DFT results

Task: estimate the HSE06 result for Si2Ti2V (P4/mbm, no. 127) (under uniaxial strain of -1% in the [110] direction).
Answer: lowest optical phonon at the zone centre (negative if imaginary) 150.4 cm⁻¹

Task: estimate the r²SCAN result for GeSi2 (I41/amd, no. 141) (at p = 0.5 GPa).
Answer: lowest optical phonon at the zone centre (negative if imaginary) 112.5 cm⁻¹, mean lattice thermal conductivity at 300 K 72.09 W/(m K), lattice thermal conductivity across the c axis at 300 K 81.23 W/(m K) and mean lattice thermal conductivity at 300 K with a single isotope of each element 84.56 W/(m K)

In the lab, unstrained O3SrTi (Pm-3m) shows an electronic permittivity of 6.1 (refractive index squared) and a refractive index of 2.41 (visible light).
Q: What does PBEsol give for O3SrTi (P21/m, no. 11) (under uniaxial strain of -1.5% in the [001] direction)?
A: The lowest optical phonon at the zone centre (negative if imaginary) is 61.63 cm⁻¹, the mean electronic relative permittivity is 3.610 and the long-wavelength refractive index (mean over directions) is 1.900.

Q: What does HSE06 give for NiV (P21/m, no. 11)?
A: The lowest optical phonon at the zone centre (negative if imaginary) is 126.2 cm⁻¹.

Task: estimate the r2SCAN+D3(BJ) result for HfS3SeZr (Pm, no. 6) (under uniaxial strain of +2% in the [001] direction).
Answer: lowest optical phonon at the zone centre (negative if imaginary) 62.36 cm⁻¹

Task: estimate the SevenNet-l3i5+D3(BJ) (machine-learned potential) result for SrSiSO6 (P312).
Answer: lowest optical phonon at the zone centre (negative if imaginary) 127.3 cm⁻¹

Task: estimate the SevenNet-l3i5 (machine-learned potential) result for CuF6MgNa (P312, no. 149).
Answer: lowest optical phonon at the zone centre (negative if imaginary) 124.7 cm⁻¹

As measured, unstrained Si (Fd-3m) has a thermal conductivity of 150 W/(m K) (bulk). As measured, unstrained Si (diamond cubic, Fd-3m) has a thermal conductivity of 150 W/(m K) (300 K). As measured, unstrained Si (diamond, Fd-3m) has a thermal conductivity of 1.5 W/(cm K).
Q: What does PET-MAD-S 1.6 (machine-learned potential) give for 2H-Si (under uniaxial strain of +1% in the [0001] direction)?
A: The lowest optical phonon at the zone centre (negative if imaginary) is 122.5 cm⁻¹, the mean lattice thermal conductivity at 300 K is 130.1 W/(m K), the lattice thermal conductivity across the c axis at 300 K is 129.9 W/(m K), the lattice thermal conductivity along the c axis at 300 K is 130.3 W/(m K) and the mean lattice thermal conductivity at 300 K with a single isotope of each element is 139.9 W/(m K).

Q: What does HISS give for N3Ti2Y (P-3m1, no. 164)?
A: The lowest optical phonon at the zone centre (negative if imaginary) is 158.4 cm⁻¹.

Task: estimate the r²SCAN result for Ca3La4O9 (R32).
Answer: lowest optical phonon at the zone centre (negative if imaginary) -81.90 cm⁻¹, mean electronic relative permittivity 3.830, long-wavelength refractive index (mean over directions) 1.957 and birefringence (extraordinary less ordinary index) -0.014

Q: What does SevenNet-0 (machine-learned potential) give for AgAsCuO4 (I-4, no. 82) (applied [100]–[001] shear of +1.5%)?
A: The lowest optical phonon at the zone centre (negative if imaginary) is 20.48 cm⁻¹.

Q: What does HSE06 give for Mg2As2O7 (C2/m) (at 15 GPa)?
A: The lowest optical phonon at the zone centre (negative if imaginary) is -110.0 cm⁻¹.

Task: estimate the vdW-DF-C09 result for LaPtAu2 (I4/mmm).
Answer: lowest optical phonon at the zone centre (negative if imaginary) 73.58 cm⁻¹

Task: estimate the EAM (force field) result for AgPt7 (Fm-3m, no. 225).
Answer: lowest optical phonon at the zone centre (negative if imaginary) 68.96 cm⁻¹

Q: What does PET-OMat-S (machine-learned potential) give for Ca3S2Se (P-3m1, no. 164)?
A: The lowest optical phonon at the zone centre (negative if imaginary) is 104.7 cm⁻¹.

Measurements on SZn (F-43m) find a refractive index of 2.26 (infrared ATR crystal). Measurements on SZn (cubic, F-43m) find an electronic permittivity of 5.13. Measurements on SZn (wurtzite, P63mc) find a size of the birefringence of 0.02.
Task: estimate the PBEsol result for 9R-SZn.
Answer: lowest optical phonon at the zone centre (negative if imaginary) 63.78 cm⁻¹, mean electronic relative permittivity 6.046, long-wavelength refractive index (mean over directions) 2.459 and birefringence (extraordinary less ordinary index) 0.017

Task: estimate the r²SCAN result for Al2CaF2O8Si2Sr (C2, no. 5) ((010) in-plane biaxial strain of -2.25%, no out-of-plane cell relaxation).
Answer: lowest optical phonon at the zone centre (negative if imaginary) 70.24 cm⁻¹, mean electronic relative permittivity 2.814 and long-wavelength refractive index (mean over directions) 1.678

Q: What does HSE06 give for IrRuSe6Sr (P312, no. 149)?
A: The lowest optical phonon at the zone centre (negative if imaginary) is -54.27 cm⁻¹.

Task: estimate the HSE06 result for SrScAu2Ga2 (P-3m1).
Answer: lowest optical phonon at the zone centre (negative if imaginary) 62.32 cm⁻¹

Q: What does PBEsol give for MnO6Sr2Te (Fm-3m, no. 225) (remark: not the ground state)?
A: The lowest optical phonon at the zone centre (negative if imaginary) is -143.9 cm⁻¹.

Q: What does r²SCAN give for Ag2BeS4Sn (I-42m, no. 121)?
A: The lowest optical phonon at the zone centre (negative if imaginary) is 49.89 cm⁻¹.

Q: What does PBEsol give for GaIrTiZn (F-43m, no. 216)?
A: The lowest optical phonon at the zone centre (negative if imaginary) is 119.6 cm⁻¹ and the birefringence (extraordinary less ordinary index) is 0.000.

Task: estimate the PET-OMat-S (machine-learned potential) result for Ga3NiPt2Y3 (P-62m, no. 189).
Answer: lowest optical phonon at the zone centre (negative if imaginary) 79.40 cm⁻¹

Q: What does PBEsol give for chalcopyrite As2CdSn (-1% (100) biaxial strain)?
A: The lowest optical phonon at the zone centre (negative if imaginary) is 38.05 cm⁻¹.

Task: estimate the r2SCAN+D3(BJ) result for AgO4PSr (I-4, no. 82).
Answer: lowest optical phonon at the zone centre (negative if imaginary) 22.29 cm⁻¹, mean electronic relative permittivity 2.652, long-wavelength refractive index (mean over directions) 1.629 and birefringence (extraordinary less ordinary index) -0.027

Task: estimate the GFN1-xTB (tight binding) result for rhombohedral Bi2Te3 (R-3m, no. 166) (under uniaxial strain of -1.2% in the [1-100] direction).
Answer: lowest optical phonon at the zone centre (negative if imaginary) 45.49 cm⁻¹

Task: estimate the PBEsol result for Ga4GeSb2Te (I-42m, no. 121).
Answer: lowest optical phonon at the zone centre (negative if imaginary) 52.18 cm⁻¹, mean lattice thermal conductivity at 300 K 11.63 W/(m K), lattice thermal conductivity across the c axis at 300 K 11.80 W/(m K), lattice thermal conductivity along the c axis at 300 K 11.29 W/(m K) and mean lattice thermal conductivity at 300 K with a single isotope of each element 11.84 W/(m K)

Task: estimate the r²SCAN result for InO2Ti4Zn (P-6m2, no. 187) (+1.2% (10-10) biaxial strain).
Answer: lowest optical phonon at the zone centre (negative if imaginary) 69.70 cm⁻¹

Q: What does PBEsol give for TiVN (P3m1)?
A: The lowest optical phonon at the zone centre (negative if imaginary) is 209.6 cm⁻¹.

Q: What does PBEsol give for C2MoV2 (R-3m, no. 166) (at the lattice parameters of ZrV2C2)?
A: The lowest optical phonon at the zone centre (negative if imaginary) is 151.5 cm⁻¹.

Task: estimate the PBEsol result for MgZnCdBeSe4 (I-4).
Answer: lowest optical phonon at the zone centre (negative if imaginary) 61.37 cm⁻¹, mean electronic relative permittivity 6.444 and long-wavelength refractive index (mean over directions) 2.539

Task: estimate the PET-OMAD-S (machine-learned potential) result for InKO2 (P63/mmc, no. 194).
Answer: lowest optical phonon at the zone centre (negative if imaginary) 52.45 cm⁻¹, mean lattice thermal conductivity at 300 K 8.141 W/(m K), lattice thermal conductivity across the c axis at 300 K 10.20 W/(m K), lattice thermal conductivity along the c axis at 300 K 4.025 W/(m K) and mean lattice thermal conductivity at 300 K with a single isotope of each element 8.183 W/(m K)